Relaxed structures from a DFT study of these cases:
- an As vacancy with added H near the interface of Al2O3 on As-terminated GaAs(001)
- an As vacancy near the interface of Al2O3 on As-terminated GaAs(001)

They can include metastable forms and reference structures, such as a clean host or a free molecule. Learned potentials proposed many of the starting structures, and made any amorphous part.

A periodic cell (Al56As55Ga48H5O78, charge -2), relaxed in r2SCAN:
242
Lattice="11.3358 0 0 0 11.3358 0 -0.0883 -0.3394 31.3893" pbc="T T T"
As 9.627 3.461 0.064
As 3.64 3.534 0.264
As 1.139 6.538 0.279
As 7.531 7.289 0.309
As 0.872 0.39 0.383
H 0.07 5.479 0.497
As 10.319 10.01 0.548
As 4.856 10.135 0.735
As 6.564 0.575 0.919
Ga 8.575 5.269 1.414
Ga 11.165 2.509 1.64
Ga 2.708 5.265 1.708
Ga 5.38 2.669 1.755
Ga 0.04 8.056 1.825
Ga 5.898 8.16 1.884
Ga 2.759 11.004 1.89
Ga 8.579 10.926 2.086
As 7.078 3.951 3.012
As 4.244 6.722 3.066
As 9.845 6.664 3.13
As 1.324 3.836 3.167
As 9.944 1.143 3.306
As 4.131 1.151 3.286
As 1.448 9.47 3.258
As 7.15 9.519 3.457
Ga 5.661 5.304 4.517
Ga 8.419 2.553 4.599
Ga 11.277 5.28 4.58
Ga 2.874 8.056 4.638
Ga 2.723 2.525 4.7
Ga 8.556 8.024 4.734
Ga 0.013 10.954 4.653
Ga 5.613 11.02 4.679
As 7.062 1.095 6.043
As 4.243 3.924 6.013
As 9.863 3.908 6.046
As 1.405 6.663 6.017
As 1.39 1.033 6.093
As 7.047 6.65 6.056
As 4.228 9.539 6.051
As 9.953 9.522 6.068
Ga 5.636 2.496 7.468
Ga 11.283 2.461 7.468
Ga 2.828 5.296 7.479
Ga 8.468 5.28 7.518
Ga 0.029 8.103 7.476
Ga 5.662 8.12 7.46
Ga 2.824 10.954 7.51
Ga 8.495 10.962 7.451
As 9.893 1.038 8.884
As 4.258 1.052 8.889
As 1.402 3.859 8.865
As 7.049 3.866 8.917
As 4.243 6.724 8.883
As 9.917 6.713 8.883
As 1.417 9.515 8.903
As 7.088 9.528 8.859
Ga 8.476 2.439 10.332
Ga 2.827 2.465 10.32
Ga -0.002 5.281 10.305
Ga 5.649 5.316 10.334
Ga 2.842 8.121 10.345
Ga 8.491 8.116 10.323
Ga -0.022 10.933 10.304
Ga 5.694 10.956 10.304
As 1.414 1.006 11.688
As 7.111 0.991 11.749
As 4.231 3.905 11.731
As 9.869 3.907 11.699
As 1.454 6.652 11.723
As 9.888 9.54 11.735
As 4.27 9.559 11.72
As 7.084 6.703 11.752
Ga 11.276 2.428 13.03
Ga 5.727 2.514 13.09
Ga -0.012 8.061 13.063
Ga 8.449 5.254 13.249
Ga 5.654 8.13 13.169
Ga 2.868 10.98 13.164
Ga 2.87 5.297 13.283
Ga 8.515 10.939 13.268
As 4.277 1.175 14.501
As 1.338 3.747 14.489
As 1.423 9.448 14.452
As 9.996 1.074 14.574
As 7.007 3.842 14.641
As 9.965 6.709 14.556
As 4.432 6.669 14.685
As 7.065 9.469 14.654
Ga 11.163 5.045 15.934
Ga 2.862 8.092 15.907
Ga 0.169 10.941 15.908
Ga 5.671 11.083 15.912
Ga 2.816 2.506 16.043
Ga 8.515 2.465 16.033
Ga 8.687 8.156 16.081
Ga 5.88 5.348 16.505
As 1.856 6.039 17.041
H 8.039 7.114 17.105
As 9.639 10.114 17.119
As 3.714 10.131 17.152
As 1.902 0.556 17.4
As 7.065 0.987 17.525
As 9.748 3.91 17.529
As 3.611 4.336 17.489
H 5.962 2.059 17.73
H 1.321 6.338 18.438
Al 8.2 5.623 18.596
Al 10.066 9.827 19.391
Al 4.27 10.22 19.494
O 9.571 6.234 19.633
Al 6.532 7.194 19.8
O 10.931 8.331 20.004
O 5.095 8.718 20.034
O 5.304 0.28 20.075
O 8.459 10.154 20.129
Al 7.281 0.134 20.208
O 8.068 4.423 20.188
O 2.262 7.528 20.237
O 2.603 10.334 20.186
Al 1.474 0.591 20.338
O 2.704 2.004 20.253
O 5.427 3.231 20.415
Al 1.224 9.095 20.396
O 0.076 10.665 20.4
O 8.228 1.632 20.524
Al 4.416 1.771 20.548
O 0.233 1.981 20.532
O 0.297 4.684 20.535
O 5.097 6.226 20.538
Al 1.508 5.953 20.714
Al 3.976 7.56 20.714
Al 7.199 3.091 20.787
O 2.779 4.695 20.799
Al 9.795 4.816 20.756
Al 1.48 3.305 20.852
Al 9.569 7.468 20.939
O 7.733 7.79 20.975
Al 4.527 4.669 21.118
Al 9.959 1.705 21.226
Al 7.895 9.302 21.904
O 9.664 3.306 22.004
O 9.757 6.064 22.118
O 7.202 10.968 22.096
O 9.637 8.965 22.196
O 1.094 9.104 22.175
O 1.725 0.63 22.251
O 4.374 1.671 22.33
Al 10.968 10.188 22.348
O 10.152 0.467 22.471
O 1.312 6.397 22.462
O 3.774 7.732 22.459
O 6.973 2.906 22.577
O 1.43 3.457 22.829
O 4.783 4.479 22.846
Al 3.344 0.394 22.996
Al 2.073 7.927 22.996
O 4.067 10.242 23.071
O 6.679 8.626 23.259
Al 4.927 8.829 23.29
Al 5.406 2.619 23.416
Al 8.55 3.088 23.356
Al 1.302 1.823 23.518
Al 1.286 5.07 23.623
Al 7.492 0.263 23.727
Al 9.523 5.946 23.824
O 8.62 1.587 24.209
O 11.218 10.398 24.169
O 8.484 4.526 24.339
O 5.994 0.946 24.366
O 8.748 7.384 24.449
Al 10.033 0.45 24.482
O 2.694 1.155 24.477
O 8.652 10.454 24.546
O -0.056 1.848 24.59
Al 4.566 5.049 24.566
O 11.084 5.37 24.594
O 2.721 5.593 24.561
O 2.026 8.461 24.672
Al 6.707 7.68 24.833
O 4.941 3.321 24.946
O 6.267 5.936 25.009
O 4.892 8.223 24.96
Al 9.099 8.906 25.291
Al 0.761 9.536 25.361
Al 7.498 4.901 25.808
Al 3.455 9.011 25.794
Al 5.597 0.368 25.989
O 4.232 10.599 25.976
Al 2.835 0.554 26.157
Al 2.689 6.045 26.338
O 7.569 8.53 26.255
O 10.709 8.776 26.26
Al -0.027 2.008 26.357
Al 10.808 5.11 26.393
O 1.893 10.351 26.374
O 10.293 0.551 26.501
O 4.106 5.045 26.469
O 9 5.613 26.61
Al 4.714 3.398 26.712
O 4.445 1.525 26.829
O 1.688 1.871 26.821
O 6.97 0.063 26.932
O 6.545 3.853 26.949
O 1.088 5.639 26.947
O 10.625 3.484 26.959
O 3.134 7.684 26.957
Al 7.716 8.407 27.978
Al 11.11 8.707 28.073
Al 10.323 0.345 28.264
O 3.754 3.162 28.415
Al 8.837 5.648 28.389
O 7.426 6.741 28.485
Al 6.932 0.143 28.645
Al 1.701 2.362 28.563
O 9.407 8.617 28.605
O 0.186 10.361 28.649
Al 4.432 1.404 28.732
Al 6.8 3.579 28.717
O 1.019 7.635 28.673
Al 2.944 7.712 28.745
O 11.192 1.791 28.76
O 10.529 5.51 28.765
O 8.47 4.015 28.878
Al 1.021 5.751 28.887
O 5.131 -0.232 29.004
O 6.226 1.938 28.982
O 8.798 0.027 29.107
O 2.65 0.898 29.068
Al 10.543 3.559 29.101
O 1.07 3.909 29.142
O 2.89 5.908 29.067
O 7.109 9.538 29.217
O 4.836 7.794 29.276
O 5.649 4.87 29.379
O 2.932 9.433 29.366
Al 1.739 10.752 29.55
Al 3.889 4.5 29.619
Al 6.103 6.575 29.728
Al 4.746 9.548 29.732
Al 8.804 9.74 29.944
H 6.864 0.394 30.852

A periodic cell (Al56As55Ga48H5O78), relaxed in r2SCAN:
242
Lattice="11.3358 0 0 0 11.3358 0 -0.0883 -0.3394 31.3893" pbc="T T T"
As 9.629 3.459 0.06
As 3.643 3.521 0.271
As 1.14 6.53 0.279
As 7.548 7.3 0.303
As 0.878 0.394 0.386
H 0.073 5.474 0.518
As 10.332 10.012 0.552
As 4.868 10.141 0.744
As 6.577 0.579 0.923
Ga 8.592 5.277 1.399
Ga 11.178 2.511 1.624
Ga 5.396 2.674 1.75
Ga 2.72 5.266 1.699
Ga 0.055 8.064 1.816
Ga 5.918 8.169 1.879
Ga 2.773 11.013 1.885
Ga 8.595 10.931 2.083
As 7.095 3.962 3.002
As 4.262 6.727 3.05
As 9.863 6.67 3.121
As 1.337 3.838 3.157
As 4.148 1.157 3.281
As 9.961 1.151 3.297
As 1.465 9.476 3.25
As 7.168 9.525 3.455
Ga 5.678 5.315 4.495
Ga 8.438 2.564 4.574
Ga 11.296 5.286 4.558
Ga 2.898 8.063 4.614
Ga 0.033 10.962 4.631
Ga 2.741 2.534 4.682
Ga 8.581 8.032 4.717
Ga 5.632 11.03 4.659
As 7.085 1.106 6.022
As 4.263 3.934 5.995
As 9.885 3.914 6.028
As 1.43 6.669 5.995
As 7.068 6.662 6.04
As 4.25 9.546 6.033
As 1.411 1.039 6.076
As 9.977 9.533 6.053
Ga 5.66 2.509 7.43
Ga 11.303 2.466 7.434
Ga 2.85 5.305 7.445
Ga 0.064 8.113 7.437
Ga 5.693 8.141 7.429
Ga 8.52 10.98 7.415
Ga 8.488 5.286 7.481
Ga 2.845 10.959 7.475
As 1.419 3.867 8.837
As 4.28 6.731 8.847
As 9.938 6.729 8.84
As 7.112 9.56 8.839
As 9.922 1.043 8.864
As 4.281 1.065 8.853
As 7.084 3.862 8.893
As 1.446 9.52 8.881
Ga -0.004 5.286 10.241
Ga 8.508 2.438 10.302
Ga 2.838 2.458 10.263
Ga 5.69 5.325 10.272
Ga 2.896 8.132 10.29
Ga 8.541 8.152 10.265
Ga 0.001 10.933 10.266
Ga 5.721 10.997 10.266
As 1.449 6.68 11.637
As 1.435 1.004 11.655
As 4.266 3.905 11.662
As 9.893 3.914 11.68
As 7.135 6.727 11.684
As 4.314 9.583 11.678
As 9.915 9.556 11.724
As 7.162 0.989 11.756
Ga 11.284 2.407 12.986
Ga 5.731 2.502 13.025
Ga 0.026 8.079 13.024
Ga 2.805 5.266 13.097
Ga 5.806 8.23 13.07
Ga 2.893 10.978 13.11
Ga 8.533 5.355 13.176
Ga 8.542 10.897 13.306
As 1.411 3.702 14.415
As 4.292 6.838 14.395
As 1.431 9.489 14.428
As 4.354 1.122 14.452
As 10.044 6.731 14.545
As 9.997 1.102 14.573
As 7.107 3.856 14.578
As 7.167 9.368 14.751
Ga 5.253 5.017 15.613
Ga 11.261 5.005 15.825
Ga 2.862 2.407 15.939
Ga 2.864 8.169 15.9
Ga 0.181 10.972 15.905
Ga 5.758 11.054 15.89
Ga 8.546 2.455 16.105
Ga 8.81 7.973 16.329
As 1.961 6.046 16.943
As 9.65 10.134 17.116
As 3.777 10.161 17.153
As 1.95 0.572 17.382
As 3.757 4.333 17.367
As 7.063 1.018 17.527
As 9.915 3.884 17.517
H 5.95 2.087 17.672
Al 8.862 6.059 18.053
H 1.548 6.283 18.378
H 6.914 6.686 18.518
Al 10.053 9.897 19.411
Al 4.27 10.221 19.525
O 9.586 6.279 19.629
Al 6.416 7.243 19.941
O 10.904 8.374 19.981
O 5.075 8.665 20.029
O 5.307 0.277 20.098
O 8.433 10.191 20.127
O 2.203 7.505 20.23
O 2.593 10.323 20.181
Al 7.274 0.168 20.305
O 2.686 2.008 20.272
Al 1.463 0.603 20.424
O 5.395 3.23 20.444
O 7.988 4.536 20.437
Al 1.196 9.106 20.408
O 0.08 10.687 20.416
O 5.061 6.21 20.537
O 8.209 1.676 20.552
Al 4.4 1.764 20.595
O 0.215 1.986 20.563
O 0.246 4.694 20.557
Al 3.902 7.537 20.726
O 2.756 4.698 20.774
Al 9.702 4.845 20.808
Al 1.463 5.942 20.778
Al 7.171 3.137 20.865
Al 1.439 3.312 20.903
O 7.736 7.815 20.903
Al 9.587 7.512 20.956
Al 4.5 4.65 21.168
Al 9.942 1.73 21.284
Al 7.872 9.3 21.932
O 9.679 3.311 22.077
O 9.759 6.122 22.128
O 7.199 10.971 22.134
O 9.614 8.976 22.185
O 1.063 9.091 22.183
O 1.719 0.629 22.29
O 4.351 1.67 22.365
Al 10.949 10.195 22.393
O 10.132 0.463 22.493
O 1.299 6.39 22.505
O 3.736 7.725 22.46
O 6.949 2.859 22.641
O 1.427 3.461 22.855
O 4.76 4.5 22.878
Al 3.342 0.381 23.038
Al 2.044 7.928 23.034
O 4.09 10.24 22.973
O 6.654 8.579 23.216
Al 4.905 8.819 23.294
Al 8.535 3.089 23.403
Al 5.397 2.571 23.479
Al 1.301 1.826 23.568
Al 1.27 5.069 23.682
Al 7.492 0.27 23.773
Al 9.507 5.955 23.841
O 11.21 10.398 24.197
O 8.617 1.586 24.259
O 5.976 0.928 24.396
O 8.46 4.545 24.351
Al 10.027 0.451 24.545
O 2.691 1.139 24.507
O 8.726 7.4 24.45
O -0.06 1.846 24.63
Al 4.553 5.046 24.603
O 11.061 5.379 24.62
O 2.708 5.603 24.597
O 8.642 10.44 24.561
O 2.022 8.493 24.691
Al 6.699 7.673 24.839
O 4.904 3.31 24.972
O 6.247 5.937 25.028
O 4.885 8.234 24.958
Al 9.084 8.901 25.332
Al 0.75 9.549 25.407
Al 7.48 4.907 25.834
Al 3.449 9.003 25.825
Al 5.585 0.354 26.026
O 4.217 10.594 25.967
Al 2.827 0.556 26.198
O 7.545 8.526 26.267
O 10.697 8.771 26.285
Al -0.039 2.006 26.41
Al 10.787 5.122 26.433
Al 2.686 6.033 26.385
O 1.881 10.357 26.421
O 10.283 0.535 26.515
O 4.105 5.04 26.496
O 8.978 5.627 26.623
Al 4.701 3.388 26.741
O 1.688 1.886 26.834
O 6.969 0.046 26.949
O 4.436 1.512 26.857
O 10.595 3.489 26.978
O 6.533 3.844 26.962
O 1.079 5.633 26.965
O 3.132 7.68 26.978
Al 7.691 8.403 27.994
Al 11.093 8.693 28.105
Al 10.309 0.326 28.284
O 3.738 3.156 28.433
Al 8.82 5.657 28.405
O 7.401 6.737 28.489
Al 1.707 2.368 28.579
O 9.385 8.605 28.619
Al 6.925 0.138 28.665
O 11.183 1.784 28.736
Al 6.795 3.575 28.733
O 1.014 7.629 28.693
O 0.172 10.348 28.671
Al 4.425 1.399 28.762
O 10.519 5.517 28.751
Al 2.937 7.708 28.77
O 8.462 4.019 28.889
Al 1.012 5.747 28.907
O 5.124 -0.236 29.014
O 6.219 1.934 28.997
O 8.786 0.012 29.128
O 2.641 0.893 29.077
Al 10.526 3.555 29.086
O 2.883 5.899 29.07
O 1.053 3.904 29.154
O 7.087 9.529 29.237
O 4.824 7.784 29.299
O 5.642 4.863 29.397
O 2.931 9.429 29.383
Al 3.883 4.497 29.634
Al 1.735 10.744 29.554
Al 6.093 6.568 29.742
Al 4.749 9.542 29.743
Al 8.785 9.721 29.966
H 6.871 0.4 30.856

A periodic cell (Al56As55Ga48H5O78), relaxed in r2SCAN:
242
Lattice="11.3358 0 0 0 11.3358 0 -0.0883 -0.3394 31.3893" pbc="T T T"
As 9.637 3.449 0.03
As 3.653 3.528 0.244
As 1.14 6.527 0.263
As 7.534 7.275 0.322
As 0.883 0.387 0.371
H 0.067 5.469 0.464
As 10.336 10.005 0.561
As 4.851 10.133 0.732
As 6.558 0.568 0.925
Ga 8.567 5.249 1.393
Ga 11.152 2.497 1.625
Ga 2.698 5.249 1.689
Ga 5.367 2.658 1.755
Ga 0.032 8.041 1.816
Ga 5.883 8.15 1.875
Ga 2.745 10.995 1.889
Ga 8.566 10.914 2.081
As 7.056 3.95 3.007
As 4.214 6.72 3.054
As 9.821 6.654 3.12
As 1.3 3.83 3.152
As 4.103 1.148 3.285
As 9.916 1.143 3.297
As 1.421 9.466 3.256
As 7.121 9.515 3.453
Ga 5.621 5.304 4.5
Ga 8.38 2.546 4.583
Ga 11.244 5.269 4.564
Ga 2.837 8.046 4.626
Ga 11.307 10.946 4.639
Ga 2.68 2.517 4.689
Ga 8.519 8.014 4.721
Ga 5.574 11.014 4.668
As 7.01 1.1 6.035
As 4.187 3.931 6.002
As 9.814 3.905 6.037
As 1.354 6.663 6.01
As 4.172 9.542 6.045
As 1.332 1.033 6.088
As 6.987 6.659 6.052
As 9.899 9.524 6.062
Ga 5.572 2.502 7.442
Ga 8.428 10.965 7.432
Ga 11.211 2.45 7.456
Ga 2.762 5.293 7.464
Ga 8.402 5.277 7.489
Ga 5.592 8.129 7.452
Ga 11.304 8.098 7.456
Ga 2.751 10.946 7.491
As 9.811 1.034 8.889
As 4.176 1.062 8.864
As 1.314 3.866 8.856
As 6.975 3.875 8.905
As 4.157 6.738 8.881
As 9.831 6.722 8.862
As 1.333 9.517 8.901
As 7.007 9.552 8.858
Ga 8.383 2.442 10.314
Ga 2.726 2.451 10.28
Ga 5.58 5.342 10.298
Ga 11.216 5.275 10.271
Ga 2.739 8.12 10.34
Ga 8.414 8.136 10.295
Ga 11.205 10.909 10.301
Ga 5.595 10.982 10.278
As 1.305 0.999 11.664
As 4.138 3.924 11.669
As 9.751 3.919 11.699
As 1.263 6.691 11.71
As 7.017 6.725 11.741
As 4.176 9.579 11.701
As 7.014 1 11.758
As 9.786 9.517 11.768
Ga 11.156 2.418 12.984
Ga 5.587 2.52 13.037
Ga 2.658 5.266 13.112
Ga 5.636 8.211 13.109
Ga 2.729 10.959 13.128
Ga 11.088 7.972 13.187
Ga 8.45 5.38 13.256
Ga 8.398 10.906 13.275
As 4.111 1.212 14.435
As 1.214 3.759 14.43
As 4.141 6.825 14.447
As 1.271 9.444 14.444
As 9.851 1.083 14.535
As 6.974 3.845 14.601
As 6.903 9.528 14.749
As 9.661 6.821 14.813
Ga 5.102 4.982 15.637
Ga 11.043 5.092 15.815
Ga 5.505 -0.138 15.859
Ga 0.009 10.954 15.859
Ga 2.625 2.452 15.956
Ga 2.708 8.166 15.953
Ga 8.414 2.396 16.085
As 1.784 6.04 16.984
Ga 7.637 8.717 17.066
As 3.608 10.225 17.148
As 9.536 10.194 17.216
As 1.742 0.581 17.395
As 3.586 4.318 17.385
As 6.907 1.049 17.541
As 9.945 3.663 17.458
H 5.831 2.158 17.712
H 1.35 6.248 18.423
H 7.212 6.077 18.526
Al 8.62 5.197 18.741
Al 6.561 7.522 19.438
Al 10.071 9.904 19.445
Al 4.279 10.346 19.47
O 9.783 6.105 19.68
O 10.951 8.367 19.926
O 5.149 8.843 19.93
O 5.34 0.36 20.119
O 8.435 10.195 20.145
O 5.204 6.349 20.191
O 2.307 7.539 20.169
O 2.621 10.37 20.181
Al 7.278 0.167 20.329
O 2.776 2.018 20.275
O 8.246 4.349 20.304
Al 1.514 0.605 20.411
Al 1.248 9.1 20.37
O 0.105 10.685 20.435
O 5.527 3.316 20.473
O 8.271 1.635 20.6
Al 4.486 1.87 20.615
O 0.302 2.001 20.609
O 0.429 4.668 20.627
Al 4.049 7.628 20.58
O 2.927 4.717 20.743
Al 1.643 5.951 20.743
O 7.822 7.777 20.678
Al 7.265 3.091 20.909
Al 1.602 3.307 20.937
Al 9.656 7.44 20.88
Al 9.97 4.772 20.96
Al 4.69 4.859 21.081
Al 10.03 1.68 21.297
Al 7.922 9.242 21.798
O 9.77 3.274 22.116
O 9.657 8.92 22.116
O 1.125 9.071 22.146
O 7.237 10.925 22.143
O 9.822 6.094 22.165
O 1.809 0.644 22.283
O 3.847 7.788 22.324
O 4.46 1.692 22.385
Al 10.989 10.138 22.374
O 10.175 0.413 22.503
O 1.427 6.399 22.47
O 7.039 2.886 22.681
O 4.918 4.98 22.773
O 1.566 3.469 22.876
Al 3.424 0.368 23.005
Al 2.174 7.945 22.967
O 4.23 10.258 23.015
O 6.775 8.51 23.118
Al 5.034 8.8 23.204
Al 8.641 3.051 23.46
Al 1.417 1.832 23.579
Al 5.585 2.34 23.565
Al 1.395 5.097 23.671
Al 7.626 0.166 23.773
Al 9.611 5.943 23.881
O -0.044 10.349 24.169
O 8.694 1.531 24.268
O 6.108 0.831 24.431
O 8.583 4.516 24.38
O 8.822 7.391 24.446
O 2.808 1.122 24.495
Al 4.696 5.123 24.509
Al 10.135 0.413 24.551
O 0.033 1.823 24.614
O 11.178 5.386 24.62
O 2.81 5.638 24.587
O 2.163 8.523 24.633
O 8.759 10.392 24.581
O 4.998 3.35 24.832
Al 6.84 7.652 24.778
O 5.018 8.21 24.876
O 6.385 5.943 25.048
Al 9.197 8.866 25.352
Al 0.862 9.529 25.377
Al 7.586 4.902 25.844
Al 3.6 8.938 25.755
O 4.287 10.543 26.007
Al 5.669 0.274 26.064
Al 2.895 0.535 26.187
O 7.636 8.512 26.251
O 10.813 8.736 26.267
Al 0.05 1.997 26.403
O 4.225 5.024 26.446
Al 10.891 5.121 26.442
Al 2.794 6.001 26.37
O 1.903 10.401 26.414
O 10.367 0.524 26.498
Al 4.799 3.376 26.644
O 9.079 5.644 26.614
O 4.539 1.507 26.802
O 1.784 1.903 26.804
O 6.621 3.796 26.911
O 3.233 7.662 26.936
O 7.067 -0.003 26.964
O 10.671 3.481 26.952
O 1.19 5.607 26.962
Al 7.763 8.407 27.981
Al 11.182 8.687 28.085
Al 10.389 0.323 28.268
O 3.807 3.141 28.393
Al 8.905 5.667 28.396
O 7.482 6.74 28.489
Al 1.813 2.379 28.552
O 9.468 8.605 28.591
Al 7.008 0.126 28.679
Al 4.505 1.399 28.73
O -0.064 1.781 28.698
Al 6.866 3.566 28.697
O 10.608 5.509 28.721
O 1.102 7.621 28.662
Al 3.016 7.708 28.732
O 0.236 10.34 28.667
O 8.53 4.026 28.849
Al 1.1 5.742 28.901
O 5.195 -0.242 28.989
O 2.72 0.884 29.046
O 6.295 1.925 28.976
O 8.87 0.023 29.122
Al 10.608 3.545 29.069
O 1.131 3.898 29.145
O 2.969 5.897 29.05
O 7.179 9.532 29.236
O 4.896 7.797 29.261
O 5.712 4.853 29.351
O 2.986 9.428 29.353
Al 1.797 10.747 29.54
Al 3.958 4.482 29.602
Al 6.15 6.563 29.719
Al 4.79 9.547 29.731
Al 8.876 9.728 29.94
H 6.856 0.402 30.859

A periodic cell (Al56As55Ga48H5O78), relaxed in r2SCAN:
242
Lattice="11.3358 0 0 0 11.3358 0 -0.0883 -0.3394 31.3893" pbc="T T T"
As 9.623 3.477 0.062
As 3.623 3.53 0.287
As 1.114 6.539 0.274
As 7.54 7.322 0.318
As 0.867 0.414 0.384
H 0.049 5.486 0.529
As 10.324 10.036 0.569
As 4.852 10.167 0.747
As 6.562 0.602 0.921
Ga 8.579 5.3 1.403
Ga 11.162 2.539 1.635
Ga 2.702 5.291 1.696
Ga 5.378 2.692 1.756
Ga 0.037 8.087 1.813
Ga 5.897 8.198 1.883
Ga 2.752 11.039 1.888
Ga 8.572 10.962 2.083
As 7.066 3.997 2.999
As 4.231 6.765 3.046
As 9.837 6.705 3.121
As 1.311 3.878 3.159
As 4.119 1.188 3.284
As 9.93 1.186 3.297
As 1.437 9.507 3.251
As 7.14 9.563 3.454
Ga 5.644 5.356 4.489
Ga 8.404 2.605 4.57
Ga 11.265 5.327 4.558
Ga 2.866 8.101 4.614
Ga -0.001 10.998 4.628
Ga 2.708 2.572 4.678
Ga 8.549 8.073 4.712
Ga 5.6 11.067 4.658
As 7.04 1.157 6.017
As 4.217 3.987 5.988
As 9.839 3.966 6.022
As 1.386 6.721 5.993
As 7.02 6.717 6.03
As 4.205 9.597 6.029
As 9.931 9.583 6.049
As 1.364 1.09 6.069
Ga 11.254 2.521 7.426
Ga 5.611 2.565 7.418
Ga 2.8 5.357 7.442
Ga 0.014 8.167 7.431
Ga 5.641 8.194 7.425
Ga 8.472 11.036 7.409
Ga 8.438 5.348 7.467
Ga 2.797 11.014 7.465
As 4.219 1.133 8.839
As 1.357 3.931 8.831
As 4.211 6.799 8.842
As 9.883 6.788 8.831
As 7.054 9.622 8.828
As 9.861 1.113 8.855
As 7.017 3.943 8.872
As 1.385 9.588 8.867
Ga 11.27 5.351 10.242
Ga 8.48 8.214 10.249
Ga 5.654 11.065 10.244
Ga 2.775 2.527 10.255
Ga 8.444 2.534 10.272
Ga 5.617 5.395 10.264
Ga 2.814 8.199 10.283
Ga 11.28 11.007 10.252
As 1.364 1.086 11.647
As 1.365 6.757 11.648
As 7.074 1.109 11.702
As 4.178 3.991 11.656
As 9.819 3.992 11.678
As 7.067 6.795 11.668
As 9.85 9.631 11.694
As 4.228 9.664 11.651
Ga 11.219 2.496 12.987
Ga 5.645 2.595 13.014
Ga 11.266 8.155 13.034
Ga 5.709 8.297 13.019
Ga 2.722 5.346 13.115
Ga 2.813 11.057 13.098
Ga 8.444 5.425 13.18
Ga 8.479 11.047 13.193
As 4.238 1.239 14.436
As 1.282 3.822 14.445
As 4.237 6.913 14.397
As 1.362 9.558 14.414
As 9.936 1.159 14.543
As 7.028 3.916 14.578
As 9.914 6.834 14.566
As 7.042 9.604 14.579
Ga 5.191 5.095 15.635
Ga 5.653 -0.149 15.857
Ga 2.746 2.503 15.948
Ga 11.116 5.133 15.882
Ga 2.796 8.241 15.886
Ga 0.113 11.029 15.898
Ga 8.476 2.479 16.078
Ga 8.585 8.303 16.055
As 1.859 6.142 16.945
H 7.779 7.342 16.997
As 3.721 10.228 17.128
As 9.616 10.196 17.15
As 1.885 0.62 17.384
As 3.657 4.42 17.368
As 7.005 1.061 17.514
As 9.795 3.909 17.491
H 5.897 2.137 17.679
H 1.473 6.415 18.377
Al 8.337 5.452 18.782
Al 10.061 9.805 19.42
Al 4.287 10.173 19.491
O 9.679 6.127 19.734
Al 6.547 7.078 19.786
O 5.099 8.632 19.948
O 10.924 8.298 19.988
O 5.345 0.215 20.108
O 8.438 10.096 20.14
O 2.607 10.267 20.163
Al 7.287 0.067 20.347
O 2.743 1.935 20.276
O 8.165 4.32 20.275
O 2.264 7.441 20.251
Al 1.499 0.529 20.423
O 5.471 3.177 20.444
Al 1.222 9.031 20.407
O 0.093 10.619 20.422
O 5.121 6.163 20.541
O 8.256 1.56 20.574
Al 4.455 1.712 20.596
O 0.269 1.924 20.592
O 0.356 4.608 20.607
Al 3.991 7.504 20.708
O 2.837 4.616 20.804
Al 1.562 5.872 20.808
Al 7.235 3.015 20.854
Al 1.529 3.229 20.936
Al 9.882 4.74 20.913
O 7.764 7.713 20.921
Al 9.618 7.409 20.986
Al 4.576 4.612 21.177
Al 9.996 1.633 21.29
Al 7.896 9.2 21.93
O 9.72 3.23 22.085
O 9.798 6.02 22.205
O 9.644 8.892 22.201
O 1.1 9.027 22.184
O 7.229 10.885 22.157
O 1.776 0.578 22.296
O 4.41 1.633 22.368
O 3.794 7.686 22.45
Al 10.976 10.11 22.401
O 10.17 0.385 22.51
O 1.357 6.329 22.527
O 7.013 2.843 22.629
O 1.482 3.405 22.889
O 4.834 4.44 22.889
Al 3.401 0.342 23.048
Al 2.102 7.878 23.03
O 4.143 10.197 22.998
O 6.698 8.52 23.239
Al 4.952 8.768 23.302
Al 8.587 3.021 23.429
Al 5.446 2.555 23.476
Al 1.346 1.764 23.58
Al 1.318 5.017 23.717
Al 7.526 0.192 23.792
Al 9.554 5.892 23.918
O 11.247 10.326 24.205
O 8.653 1.513 24.261
O 6.019 0.894 24.396
O 8.505 4.469 24.382
O 2.738 1.094 24.518
O 8.762 7.345 24.481
Al 10.067 0.381 24.553
O -0.026 1.785 24.63
Al 4.606 5.005 24.616
O 2.769 5.554 24.61
O 8.683 10.381 24.585
O 11.116 5.327 24.674
O 2.071 8.44 24.692
Al 6.74 7.622 24.856
O 4.957 3.269 24.985
O 6.292 5.885 25.036
O 4.924 8.183 24.97
Al 9.123 8.846 25.354
Al 0.794 9.484 25.413
Al 7.512 4.848 25.85
Al 3.493 8.962 25.829
Al 5.616 0.326 26.027
O 4.257 10.555 25.977
Al 2.86 0.51 26.208
O 7.578 8.485 26.285
O 10.737 8.718 26.301
Al -0.008 1.962 26.406
Al 2.742 5.997 26.396
O 1.918 10.309 26.423
O 10.317 0.491 26.525
O 4.16 5.005 26.513
Al 10.834 5.09 26.502
O 8.998 5.586 26.623
O 1.714 1.839 26.847
Al 4.739 3.349 26.755
O 4.462 1.477 26.864
O 7.001 0.025 26.95
O 10.626 3.438 26.992
O 6.566 3.798 26.983
O 1.148 5.581 26.985
O 3.173 7.646 26.99
Al 7.717 8.376 28.01
Al 11.123 8.66 28.12
Al 10.336 0.293 28.295
O 3.771 3.125 28.445
Al 8.84 5.63 28.4
O 7.427 6.71 28.507
Al 1.726 2.333 28.593
O 9.413 8.578 28.635
Al 6.951 0.108 28.666
O 10.556 5.492 28.681
O 1.046 7.597 28.696
O 0.199 10.315 28.683
Al 4.45 1.368 28.766
O 11.209 1.746 28.761
Al 6.824 3.543 28.755
Al 2.964 7.683 28.78
O 8.493 3.995 28.893
Al 1.053 5.715 28.918
O 5.147 -0.267 29.007
O 6.244 1.903 29.011
O 8.809 -0.011 29.134
O 2.669 0.865 29.096
Al 10.549 3.514 29.084
O 2.917 5.874 29.096
O 1.071 3.873 29.167
O 7.113 9.51 29.243
O 4.847 7.767 29.308
O 5.674 4.835 29.417
O 2.945 9.404 29.395
Al 3.913 4.469 29.646
Al 1.753 10.721 29.573
Al 6.111 6.548 29.755
Al 4.761 9.523 29.753
Al 8.805 9.701 29.976
H 6.853 0.424 30.855
